First-principles data

With r2SCAN meta-GGA, we obtain for a two-dimensional structure of ordered Hf<sub>0.25</sub>Zr<sub>0.25</sub>Ti<sub>0.5</sub>Se<sub>2</sub> (uniaxial strain of -0.5% in the sheet plane, transverse to the shortest primitive vector) an electron affinity of 5.40 eV.

Calculations on CaCu5-type YCo<sub>5</sub> with MACE-MPA-0 (machine-learned potential) yield a formation energy of -0.10 eV/atom.